Calculated properties

Sr3Pd2Ag9 [Immm] / DFT-r2SCAN / colour CIELAB (L*) 78 / colour CIELAB (a*) 5 / colour CIELAB (b*) 6 / colour CIELAB (C*) 8
Y2RuAlC [P4/mmm] / DFT-r2SCAN / formation energy -0.5 eV/atom
Bi3ZrNbO9 [P21] / DFT-r2SCAN / bulk over shear modulus 1.31 / longitudinal sound speed 4.18 km/s / transverse sound speed 2.57 km/s / mean sound speed 2.84 km/s / Debye temperature 348 K / minimum lattice thermal conductivity 0.88 W/(m K)
Sc5ZrPt4 [P4/mmm] / DFT-r2SCAN / volume 19 Å³/atom
Cr2FeIr6 [Fmmm] / DFT-r2SCAN / mean Bader basin volume (Cr) 9.1 Å³ / mean Bader basin volume (Fe) 9.8 Å³ / mean Bader basin volume (Ir) 15.8 Å³
La2MgTiO6 [C2/m, monoclinic] / DFT-r2SCAN / elastic constant (C46) -11.1 GPa
C5H3CuN5O2 [C2/c, monoclinic] / r2SCAN+rVV10 / electrons per atom (filled shells, Cu 3d) 9.3 / band centre from the valence band top (filled shells, Cu 3d) -2.53 eV / electrons per atom (filled shells, C 2p) 2.2 / band centre from the valence band top (filled shells, C 2p) -6.46 eV / electrons per atom (filled shells, O 2p) 4.7 / band centre from the valence band top (filled shells, O 2p) -4.13 eV
NiRu3As8 [P2/m, monoclinic] / DFT-r2SCAN / unscreened plasma energy of free electrons 2.44 eV / least unscreened plasma energy over polarisations 1.63 eV / lowest plasmon 21.45 eV / sunlight absorbed by an opaque piece 55 % / daylight through a 10 nm film 24 % / width of hyperbolic range 0.00 eV
Sr2Au2Ge [C2/m, monoclinic] / DFT-r2SCAN / plasma frequency 2.35 eV / rms Fermi velocity 3.66 ×10⁵ m/s / resistivity times mean free path 36.9 ×10⁻¹⁶ Ω m² / lowest plasma frequency 1.17 eV / highest plasma frequency 3.20 eV / resistivity times mean free path along best axis 20.6 ×10⁻¹⁶ Ω m²
K2LiPt2O6 [C2/m, monoclinic] / DFT-r2SCAN / mean Bader basin volume (K) 18.0 Å³ / mean Bader basin volume (Li) 3.1 Å³ / mean Bader basin volume (Pt) 12.7 Å³ / mean Bader basin volume (O) 13.7 Å³
PuBrCl [P3m1] / r2SCAN+rVV10 / states at the Fermi level per eV per atom of its element (Pu 6d) 0.026 / states at the Fermi level per eV per atom of its element (Pu 5f) 1.30 / states at the Fermi level per eV per atom of its element (Br 4p) 0.024 / states at the Fermi level per eV per atom of its element (Cl 3p) 0.021
Sr2Ca3Si4 [P21/c, monoclinic] / DFT-r2SCAN / mean Bader basin volume (Sr) 21.6 Å³ / mean Bader basin volume (Ca) 15.4 Å³ / mean Bader basin volume (Si) 39.2 Å³
Ba2ErCu4O8 [Cmmm, orthorhombic] / DFT-r2SCAN / shear modulus 51.0 GPa / Young's modulus 134 GPa / Poisson ratio 0.31 / density 6.85 g/cm³ / hydrostatic bulk modulus 111 GPa / universal anisotropy index 2.0
WCoP [P-62m] / DFT-r2SCAN / mean Bader basin volume (W) 13.3 Å³ / mean Bader basin volume (Co) 9.9 Å³ / mean Bader basin volume (P) 12.8 Å³
Y2ZrInN [P4/mmm, tetragonal] / DFT-r2SCAN / volume 21 Å³/atom
W2Zn9Ga3 [P-3m1, trigonal] / DFT-r2SCAN / plasma frequency 4.28 eV / rms Fermi velocity 6.98 ×10⁵ m/s / resistivity times mean free path 19.4 ×10⁻¹⁶ Ω m² / lowest plasma frequency 4.24 eV / highest plasma frequency 4.34 eV / resistivity times mean free path along best axis 18.8 ×10⁻¹⁶ Ω m²
HfTi2Ga2 [P4/mbm, tetragonal] / DFT-r2SCAN / nearest neighbours (Ga–Ga) 2.51 Å / nearest neighbours (Ti–Ga) 2.63 Å / nearest neighbours (Hf–Ga) 2.88 Å
BaScTe3 [Pnma, orthorhombic] / r2SCAN+rVV10 / band centre from the Fermi level (filled shells, Te 5p) -1.67 eV
Sc2ZrTiO [P4/mmm, tetragonal] / DFT-r2SCAN / quadrupole coupling size (Zr) 9.18 MHz / highest NQR line (Zr) 2.75 MHz / field gradient Vzz (Ti) -0.33 ×10²¹ V/m² / field gradient's asymmetry (Ti) 0.00 / quadrupole coupling size (Ti) 1.97 MHz / highest NQR line (Ti) 0.421 MHz
Ac2TiVS6 [P21/c, monoclinic] / DFT-r2SCAN / calculated band gap 0.4 eV
Mg3Au [P63cm, hexagonal] / DFT-r2SCAN / reflectance (450 nm) 72 % / reflectance (550 nm) 72 % / reflectance (633 nm) 70 % / reflectance (650 nm) 70 %
Na5PuS5 [C2/m, monoclinic] / DFT-r2SCAN / distance to the next valence band of its spin 0.00 eV
Mg2Rh4GaGe [P4/mmm] / DFT-r2SCAN / states at the Fermi level per eV per atom of its element (Rh 4d) 0.27 / states at the Fermi level per eV per atom of its element (Ga 4s) 0.031 / states at the Fermi level per eV per atom of its element (Ga 4p) 0.11 / states at the Fermi level per eV per atom of its element (Ge 4s) 0.025 / states at the Fermi level per eV per atom of its element (Ge 4p) 0.13
C14S4F8 [P21/c, monoclinic] / r2SCAN+rVV10 / electron mass (along b) 1.4 m_e / electron mass (at 21° from the normal to the bc plane) 13 m_e
Ni2CuB [C2/m, monoclinic] / DFT-r2SCAN / field gradient Vzz (Cu) 1.06 ×10²¹ V/m² / field gradient's asymmetry (Cu) 0.67 / quadrupole coupling size (Cu) 5.65 MHz / highest NQR line (Cu) 3.03 MHz / field gradient Vzz (B) 0.22 ×10²¹ V/m² / field gradient's asymmetry (B) 0.03
LaZn2InAl [I-4m2, tetragonal] / DFT-r2SCAN / field gradient Vzz (La) 6.13 ×10²¹ V/m² / field gradient's asymmetry (La) 0.00 / quadrupole coupling size (La) 30.5 MHz / highest NQR line (La) 6.54 MHz / field gradient Vzz (Zn) -1.07 ×10²¹ V/m² / field gradient's asymmetry (Zn) 0.50
NiPd2Te2 [Ibam, orthorhombic] / DFT-r2SCAN / electrons per atom (filled shells, Ni 3d) 8.9 / band centre from the Fermi level (filled shells, Ni 3d) -2.19 eV / electrons per atom (filled shells, Pd 4d) 9.3 / band centre from the Fermi level (filled shells, Pd 4d) -3.18 eV / electrons per atom (filled shells, Te 5s) 1.8 / band centre from the Fermi level (filled shells, Te 5s) -12.38 eV
C24H38Si2 [P-1] / r2SCAN+rVV10 / gap slope with pressure -19.0 meV/GPa / calculated gap slope with log volume 0.19 eV / calculated least direct gap slope with log volume 0.14 eV / hydrostatic bulk modulus 9.8 GPa
TiGe [Pnma, orthorhombic] / DFT-r2SCAN / elastic constant (C11) 205 GPa / elastic constant (C12) 108 GPa / elastic constant (C13) 75.6 GPa / elastic constant (C22) 235 GPa / elastic constant (C23) 78.5 GPa / elastic constant (C33) 266 GPa
Ti5As2S [Pbam, orthorhombic] / DFT-r2SCAN / shear modulus 69.8 GPa / Young's modulus 181 GPa / Poisson ratio 0.29 / density 5.61 g/cm³ / hydrostatic bulk modulus 145 GPa / universal anisotropy index 0.91
Ca2Pd2P [Immm, orthorhombic] / DFT-r2SCAN / nearest neighbours (Pd–P) 2.53 Å / nearest neighbours (Ca–Pd) 2.96 Å
CaNi6In6 [Immm, orthorhombic] / DFT-r2SCAN (remark: metallic, and in good metals electrons carry most of the heat) / bulk over shear modulus 2.16 / longitudinal sound speed 4.67 km/s / transverse sound speed 2.49 km/s / mean sound speed 2.79 km/s / Debye temperature 327 K / minimum lattice thermal conductivity 0.83 W/(m K)